Calculated properties

- Bi12TiO20 in I23, #197, bismuth 4f7/2 core state: DFT-HSE06 BE relative to the VBM 155.34 eV
- Mg6Bi2AsN in Fm-3m, #225, hole-type charge carriers: r2SCAN + spin-orbit coupling (remark: The undoped crystal's own electrons and holes change the coefficient by 10 μV/K or more up to 10¹⁸ per cm³ at 600 K and up to 10¹⁹ at 900 K, and the second set's often at heavier doping and lower temperature too. Those values, of which some even have their sign reversed, hang on the gap, and on giving electrons and holes the same relaxation time. r2SCAN usually makes a gap too narrow. HSE06 gives these bands a gap of 0.39 eV) 600 K Seebeck coefficient when doped to 1e+18 carriers per cubic centimeter 359 μV K⁻¹, 600 K Seebeck coefficient when doped to 1e+19 carriers per cubic centimeter 304 μV K⁻¹, 600 K Seebeck coefficient when doped to 1e+20 carriers per cubic centimeter 145 μV K⁻¹, 600 K Seebeck coefficient when doped to 1e+21 carriers per cubic centimeter 92 μV K⁻¹
- PrZn2Al2 in I4/mmm, #139: DFT-r2SCAN r.m.s. amplitude of thermal vibration of Pr along the c-axis at T = 298 K 0.082 Å, root-mean-square displacement of praseodymium perpendicular to the c axis at 298 K 0.071 Å, r.m.s. amplitude of thermal vibration of Zn along the c-axis at T = 298 K 0.087 Å, root-mean-square displacement of zinc perpendicular to the c axis at 298 K 0.089 Å, r.m.s. amplitude of thermal vibration of Al along the c-axis at T = 298 K 0.086 Å, root-mean-square displacement of aluminum perpendicular to the c axis at 298 K 0.088 Å
- BaP8 in P-1, #2, hole-type charge carriers: HSE06 + spin-orbit coupling 600 K Seebeck coefficient when doped to 1e+18 carriers per cubic centimeter 630 μV K⁻¹, 600 K Seebeck coefficient when doped to 1e+19 carriers per cubic centimeter 433 μV K⁻¹, 600 K Seebeck coefficient when doped to 1e+20 carriers per cubic centimeter 238 μV K⁻¹, 600 K Seebeck coefficient when doped to 1e+21 carriers per cubic centimeter 62 μV K⁻¹
- Ba7Fe(BO3)6 in R-3, #148: r2SCAN+U mean vibrational wavenumber of the Ba sublattice 93 cm-1, mean vibrational wavenumber of the Fe sublattice 217 cm-1, mean vibrational wavenumber of the B sublattice 850 cm-1, mean vibrational wavenumber of the O sublattice 426 cm-1
- Sr2Pb3 in P4/mbm, #127: PBEsol + spin-orbit coupling Drude plasma energy 3.0 eV, root mean square electron velocity on the Fermi surface 0.50 ×10⁶ m/s, logarithmic average phonon frequency ω_log 5.3 meV, ħω̄_2 6.8 meV, electron-phonon coupling constant λ times mean square phonon energy 30 meV², phonon energy at which the cumulative electron-phonon coupling λ(ω) reaches half its total 4.8 meV
- YPdAs in Pnma: HSE06 + spin-orbit coupling ratio of c-axis electrical conductivity to relaxation time at room temperature without doping 1.7 ×10¹⁸ per Ω m s, ratio of c-axis electrical conductivity to relaxation time at 600 K without doping 4.7 ×10¹⁸ per Ω m s, ratio of c-axis electrical conductivity to relaxation time at 900 K without doping 8.1 ×10¹⁸ per Ω m s
- ErVO4 in I41/a, at 300 K: DFT-r2SCAN lattice component of thermal conductivity (κ_l) 6.6 W/(m K), κ_L (isotopically pure) 6.6 W/(m K), polycrystalline lattice thermal conductivity (100 nm grain size) 4.5 W/(m K), lattice contribution to the thermal diffusivity 2.5 mm²/s, volumetric heat capacity at constant volume 2.67 MJ/(m³ K), heat-capacity-weighted mean anharmonic linewidth relative to frequency (%) 1.7
- rhodium sesquioxide(II): DFT-r2SCAN strongest infrared line wavenumber 557 cm-1, maximum IR mode intensity 305 km/mol, total infrared intensity 1415 km/mol, largest ω_LO among the polar modes 667 cm-1
- ZnBe3Se4 in P-43m, #215, hole-type charge carriers: r2SCAN + spin-orbit coupling 600 K Seebeck coefficient when doped to 1e+18 carriers per cubic centimeter 613 μV K⁻¹, 600 K Seebeck coefficient when doped to 1e+19 carriers per cubic centimeter 416 μV K⁻¹, 600 K Seebeck coefficient when doped to 1e+20 carriers per cubic centimeter 228 μV K⁻¹, 600 K Seebeck coefficient when doped to 1e+21 carriers per cubic centimeter 92 μV K⁻¹
- double perovskite Ca2CrTaO6, calculated at 600 K: r2SCAN+U cubic anharmonic force as a percentage of the harmonic force at classical thermal displacements 20, percentage contribution of four-phonon processes to the scattering of heat-carrying phonons 11, percentage contribution of tunneling to thermal conductivity 20
- Ca(SCN)2·4H2O in P3221: r2SCAN+rVV10 mean on-site force constant Φ_ii of Ca 124 N/m, mean on-site force constant Φ_ii of C 774 N/m, mean on-site force constant Φ_ii of O 563 N/m, mean on-site force constant Φ_ii of N 618 N/m, mean on-site force constant Φ_ii of H 268 N/m, mean on-site force constant Φ_ii of S 217 N/m